Computed values

LiInI4 (P21/c)
functional: r2SCAN with spin–orbit coupling
valence spin splitting: 0.00 meV
valence spin splitting coefficient α: 0.00 eV Å
conduction spin splitting: 0.00 meV
conduction spin splitting coefficient α: 0.00 eV Å

Ca2Pd3AuAl4 (P-4m2)
functional: r2SCAN
reflectance (450 nm): 65 %
reflectance (550 nm): 73 %
reflectance (633 nm): 73 %
reflectance (650 nm): 75 %